Simulation summary

Q: What does SevenNet-0 (machine-learned potential) give for AgPt$_8$ [I4/mmm, no. 139]?
A: The lowest zone-center optical phonon frequency (negative if imaginary) is -32.43 cm-1.

Q: What does r2SCAN give for HgZnCdMgS$_4$ [Pmm2, no. 25]?
A: The lowest zone-center optical phonon frequency (negative if imaginary) is 30.71 cm-1.

Q: What does PET-MAD-S 1.6 (machine-learned potential) give for Ba2IrRhAs2F2 [P-4m2]?
A: The lowest zone-center optical phonon frequency (negative if imaginary) is 59.58 cm-1.

Q: What does PET-OMat-S (machine-learned potential) give for BaGe$_3$S$_4$ [Cmmm, no. 65]?
A: The lowest zone-center optical phonon frequency (negative if imaginary) is -193.5 cm-1.

Task: estimate the SevenNet-l3i5 (machine-learned potential) result for Ga$_2$Pb$_2$O$_5$ [Immm, no. 71].
Answer: lowest zone-center optical phonon frequency (negative if imaginary) -83.46 cm-1

Task: estimate the PET-OMat-S (machine-learned potential) result for Mg$_3$Sb$_2$O$_8$ [Cmce, no. 64].
Answer: lowest zone-center optical phonon frequency (negative if imaginary) 92.54 cm-1

Task: estimate the PBEsol result for Co$_2$CrGe [P4/mmm, no. 123].
Answer: lowest zone-center optical phonon frequency (negative if imaginary) 145.6 cm-1

Q: What does PBEsol give for wurtzite zinc monosulfide [P6$_3$mc, no. 186] (+3% (11$\bar{2}$0) biaxial strain)?
A: The lowest zone-center optical phonon frequency (negative if imaginary) is 72.36 cm-1.